r2SCAN with HSE06 band edges run on Ga2 O8 Si2 Sr1 (C2/c), strontium-site promethium (Pm_Sr) finished: number of unpaired non-4f electrons (q = +1) = 0.00, number of unpaired non-4f electrons (q = 0) = 1, number of unpaired non-4f electrons (q = -1) = 0.00
DFT-r2SCAN run on cubic Laves phase GdRh2(100) surface, 2 Rh termination above Gd finished: WF = 4.2 eV
r2SCAN with HSE06 band edges run on B1 La1 O5 Si1 (P31), lanthanum-site magnesium (Mg_La) (remark: further charges may be stable) finished: no-phonon line energy for electron trapping by the defect in charge state 0 = 5.53 eV, reorganisation energy λ for electron capture by a centre of charge 0 = 1.54 eV, ⟨ħω⟩ (e⁻ capture, initial q = 0) = 102 meV, classical electron capture barrier for charge state 0 = 2.58 eV, emission maximum assuming radiative electron capture by a center of charge 0 = 3.99 eV, FWHM at 300 K of the luminescence from electron capture by a centre of charge 0 = 0.95 eV
DFT-r2SCAN run on As2 Ca1 Mg2(10-12) surface (P-3m1), a half-occupied layer of Ca termination above Mg, from the bulk band edges finished: conduction band minimum below the vacuum level = 1.9 eV
r2SCAN+U run on Ni0.333Cu0.667Nb2O6 (Pbcn), random alloy finished: ΔHf = -2.6 eV atom⁻¹
DFT-r2SCAN run on D03 Fe3Ga(111) surface, a half-occupied layer of Fe termination above Ga finished: WF = 4.3 eV
DFT-r2SCAN run on rock-salt tantalum monocarbide (Fm-3m), dilute tantalum-site calcium (Ca_Ta) finished: heat of solution ΔH_sol at the solubility limit = 0.69 eV, volume change ΔV = 4.7 Å³ per solute atom
DFT-HSE06 run on Ba1 Cu2 F2 Se2 Sr1 (P4mm), selenium-site bromine (Br_Se), site 1a at 0 0 0.5 finished: ε(1+/1-) − Ev = 2.16 eV, Ec − ε(1+/1-) = 0.37 eV
DFT-r2SCAN run on Mn1 O6 Pt3 (Cmmm) finished: energy above hull (E_hull) = 63 meV atom⁻¹, cohesive energy = 4.67 eV atom⁻¹, density = 10.72 g/cm3, formation energy with SOC = -0.953 eV atom⁻¹
r2SCAN+rVV10 run on Au2 Ba1 Si1 Te4(011) surface (I222), a half-occupied layer of Ba termination above Te, from the bulk band edges finished: IP = 3.5 eV
DFT-r2SCAN run on Cu3VSe4 (copper vanadium selenide) (P-43m), electron self-trapping (remark: no self-trapped carrier was found) finished: polaron binding energy = 0.00 eV
r2SCAN+rVV10 with HSE06 band edges run on As6 Ca5 Sn2 (Pbam), missing tin atom (v_Sn) finished: ε(2+/0) − Ev = 0.34 eV, Ec − ε(2+/0) = 0.46 eV, ε(0/2-) − Ev = 0.60 eV, Ec − ε(0/2-) = 0.20 eV
DFT-r2SCAN run on Cu2 O5 Y2 (Pna21), Cu–Y antisite pair, charge: 0 finished: antisite pair formation energy (nearby sites) = 2.06 eV
r2SCAN+U+rVV10 run on Sn2VI6 (C2/m) finished: ionisation energy of the monolayer = 5.64 eV, electron affinity (EA) of a single layer = 3.28 eV, net magnetic moment of the monolayer = 3 μB per formula unit, single-layer thickness (outermost atoms, center to center) = 3.90 Å, layer strain upon isolation from the bulk = 0.0 %, centre-to-centre layer separation in the crystal = 7.03 Å
r2SCAN+rVV10 run on TlF (thallium(I) fluoride) (Pbcm), (100) facet, Tl termination above F finished: work of cleavage = 22.1 meV Å⁻², azimuthally averaged tensile surface stress = 0.0 N/m
r2SCAN with HSE06 band edges run on HfO2 (Pca21), N on O's site, site 4a at 0.13 0.43 0.36 (remark: further charges may be stable) finished: ε(3+/2+) − Ev = 1.28 eV, Ec − ε(3+/2+) = 4.80 eV, ε(2+/0) − Ev = 1.57 eV, Ec − ε(2+/0) = 4.51 eV, acceptor ionization energy (0/1-) = 2.30 eV, Ec − ε(0/1-) = 3.78 eV